Computed values

antipolar orthorhombic Hf$_{0.5}$Zr$_{0.5}$O$_2$ (space group Pbca) with substitutional vanadium at 12.5% of cation sites and charge-compensating vacancies at 3.12% of cation sites, no applied stress, one SQS realization with cell contents Zr$_{14}$Hf$_{13}$V$_4$O$_{64}$
functional: r2SCAN+rVV10
volume per cation site: 32.68 Å3

α-quartz SiO$_2$(0001) with 9.7 OH per nm², all in geminal Si(OH)2 pairs, etch step (*O)2SiF(OH) + HF(g) + HF(g) → (*O)SiF2(OH) + *OH + HF(g) (HF breaking the Si-O back bond, with a second HF as the proton's relay), in-plane supercell area: 1.44 nm2
functional: HSE06-D3(BJ)//r2SCAN+rVV10
remark: not checked against measurements
total co-adsorption energy of the two molecules in the initial state, negative for binding: -1.09 eV
reaction energy from the separated reactants to the separated products: 0.03 eV
ΔE (separated reactants → separated products, best site): -0.22 eV
ΔE$_{rxn}$ (separated reactants → adsorbed products, before desorption): -0.48 eV